* uncovered (111) face of rhodium, surface Rh atom (bonded to 9 Rh, and to Cl of the adsorbate; 0.1 Å above the adsorbate-free surface's top heavy atom) beside intact adsorbed ZrCl4, adsorption density 1.01 nm⁻²: r2SCAN+rVV10 shortest Rh–Rh bond length 2.64 Å, largest bonded Rh–Rh distance 2.76 Å, bond length between surface Rh and adsorbate Cl 2.50 Å